First-principles data

| Crystal | Space group | Functional | Result |
|---|---|---|---|
| TaTi2C2 | #15 | r²SCAN | single-crystal elastic constant C44 120 GPa; single-crystal elastic constant C55 191 GPa; single-crystal elastic constant C66 103 GPa; single-crystal elastic constant C15 -32.3 GPa; single-crystal elastic constant C25 0.9 GPa; single-crystal elastic constant C35 -2.1 GPa |
| AlFe3Hf2 | #194 | r²SCAN | single-crystal elastic constant C11 303 GPa; single-crystal elastic constant C12 77.7 GPa; single-crystal elastic constant C13 64.3 GPa; single-crystal elastic constant C33 280 GPa; single-crystal elastic constant C44 65.3 GPa |
| Ba8PN2 | C2/m | r²SCAN+rVV10 | single-crystal elastic constant C44 2.6 GPa; single-crystal elastic constant C55 5.0 GPa; single-crystal elastic constant C66 3.9 GPa; single-crystal elastic constant C15 -0.5 GPa; single-crystal elastic constant C25 1.2 GPa; single-crystal elastic constant C35 -0.4 GPa |
| Zn7Pd2Sc3 | #166 | r²SCAN | single-crystal elastic constant C11 160 GPa; single-crystal elastic constant C12 76.4 GPa; single-crystal elastic constant C13 69.5 GPa; single-crystal elastic constant C33 192 GPa; single-crystal elastic constant C44 34.8 GPa; single-crystal elastic constant C14 -0.7 GPa |
| Pt2ThB2C | #139 | r²SCAN | single-crystal elastic constant C11 338 GPa; single-crystal elastic constant C12 210 GPa; single-crystal elastic constant C13 145 GPa; single-crystal elastic constant C33 396 GPa; single-crystal elastic constant C44 86.6 GPa; single-crystal elastic constant C66 170 GPa |
| Ca3F7 | #12 | r²SCAN | single-crystal elastic constant C11 134 GPa; single-crystal elastic constant C12 74.8 GPa; single-crystal elastic constant C13 35.5 GPa; single-crystal elastic constant C22 139 GPa; single-crystal elastic constant C23 56.2 GPa; single-crystal elastic constant C33 73.8 GPa |
| zirconium(III) chloride | #12 | r²SCAN+rVV10 | single-crystal elastic constant C44 7.4 GPa; single-crystal elastic constant C55 3.9 GPa; single-crystal elastic constant C66 17.7 GPa; single-crystal elastic constant C15 -0.3 GPa; single-crystal elastic constant C25 -2.0 GPa; single-crystal elastic constant C35 -1.1 GPa |
| RuSeS | #198 | r²SCAN | single-crystal elastic constant C11 376 GPa; single-crystal elastic constant C12 58.2 GPa; single-crystal elastic constant C44 93.0 GPa |